{"compound": "ThAu₂Si₂", "space_group": "I4/mmm, tetragonal", "method": "r²SCAN", "compression modulus [GPa]": 137}
{"compound": "KAc₂SbTe₂", "space_group": "P3̄m1, trigonal", "method": "r2SCAN+rVV10", "compression modulus [GPa]": 32}
{"compound": "Ge₄Se₇F₂", "space_group": "C2, monoclinic", "method": "r2SCAN+rVV10", "E_f [eV atom⁻¹]": -0.73}
{"compound": "BiF3", "space_group": "P63/mmc", "method": "r2SCAN+D4", "E_f [eV atom⁻¹]": -2.38, "measured": "BiF3 (phase not stated): formation enthalpy = -216 kcal/mol (298 K)"}